DFT results

At the AM05 level, CdHgGeTe4 (C2) (remark: doubtful) shows a direction-averaged hole mass mh (harmonic mean) of 0.222 m_0. At the HISS level, an atomically thin sheet of LiCrBr₄ (No. 10) (1 layer thick) shows a direction-averaged hole mass mh (harmonic mean) of 0.920 m_0 and a largest atomic spin magnetic moment of 3.049 μ_B. According to r²SCAN, Ba₂CaCdTi₂Se₈ (No. 6) has a direction-averaged hole mass mh (harmonic mean) of 1.247 m_0. According to PBEsol, BaSrCrO₄ (No. 11) (remark: doubtful) has a direction-averaged hole mass mh (harmonic mean) of 4.234 m_0. At the vdW-DF3-opt1 level, BaSiSe₃ (No. 12) (remark: doubtful) shows a direction-averaged hole mass mh (harmonic mean) of 1.081 m_0. At the LAK level, Li₈O₂Br₃Cl (No. 38) shows a direction-averaged hole mass mh (harmonic mean) of 2.021 m_0. At the HLE16 level, Y4AlGa3O12 (P-1) (remark: doubtful) shows a direction-averaged hole mass mh (harmonic mean) of 1.402 m_0. At the r2SCAN+rVV10 level, Cs₂CuMnI₂Cl₄ (No. 69) shows a direction-averaged hole mass mh (harmonic mean) of 0.393 m_0 and a largest atomic spin magnetic moment of 4.261 μ_B. At the rVV10 level, an atomically thin sheet of MgI₂ (No. 166) (1 layer thick) shows a direction-averaged hole mass mh (harmonic mean) of 0.594 m_0. At the r²SCAN level, CsLiMoO₄ (No. 173) (remark: doubtful) shows a direction-averaged hole mass mh (harmonic mean) of 6.412 m_0. At the r²SCAN level, BiSb₃V₄O₁₆ (No. 3) (remark: doubtful: two programs disagree under PBEsol) shows a direction-averaged hole mass mh (harmonic mean) of 1.550 m_0. According to PBEsol, Y₂BiSbO₈ (No. 65) has a direction-averaged hole mass mh (harmonic mean) of 1.958 m_0, a Voigt–Reuss–Hill shear modulus of 68.07 GPa, a VRH Young's modulus of 178.1 GPa, a VRH Poisson's ratio of 0.308 and a polycrystalline P-wave velocity of 6.199 km s⁻¹. According to r²SCAN, Ga₂BiSbO₈ (No. 65) has a direction-averaged hole mass mh (harmonic mean) of 1.399 m_0. At the rVV10 level, an atomically thin sheet of TiGeTe₆ (No. 12) (1 layer thick) shows a direction-averaged hole mass mh (harmonic mean) of 0.131 m_0. At the r²SCAN level, GaAl₅SbAs₅ (No. 25) (remark: doubtful) shows a direction-averaged hole mass mh (harmonic mean) of 0.275 m_0. According to PBEsol+D3, an atomically thin sheet of rhombohedral As₂Te₃ (2 layers thick) has a direction-averaged hole mass mh (harmonic mean) of 0.217 m_0.